Calculated properties

crystal	symmetry	system	functional	result
TiMn5Sn2	Amm2, orthorhombic	+3% biaxial strain parallel to (100)	PET-OMat-S (machine-learned potential)	energy difference ΔE with respect to the unstrained lattice 11.79 meV atom⁻¹; average in-plane stress (tensile positive) 3.882 GPa
InGa2AlO6	Cm	+1.5% biaxial strain in the (010) plane, other dimensions held	GGA-PBEsol	energy difference ΔE with respect to the unstrained lattice 5.130 meV atom⁻¹; average in-plane stress (tensile positive) 5.276 GPa
MgHgSe2	P3m1	-2.25% uniaxial strain along [1-100]	r²SCAN	energy difference ΔE with respect to the unstrained lattice 1.860 meV atom⁻¹; uniaxial tensile stress (negative in compression) -0.920 GPa
Mg3SeTe2	P3m1	+1% biaxial strain in the (0001) plane, other dimensions held	r2SCAN+D4	energy difference ΔE with respect to the unstrained lattice 1.744 meV atom⁻¹; average in-plane stress (tensile positive) 0.934 GPa